When NaAlH4 (I41/a) is calculated with DFT-PBE, the lowest optical phonon frequency at Γ (imaginary shown as negative) is 121.9 cm^-1, the relative permittivity ε$_{r}$ (electronic contribution, averaged over directions) is 3.223, the zero-frequency electronic refractive index (directional average) is 1.795 and the extraordinary minus ordinary refractive index is 0.042.
We ran DFT (r2SCAN) on ordered Zn$_{0.5}$Cd$_{0.5}$Ga$_{0.5}$Al$_{1.5}$O$_{4}$ (R3m, rhombohedral) and found that its lowest optical phonon frequency at Γ (imaginary shown as negative) is 153.1 cm^-1.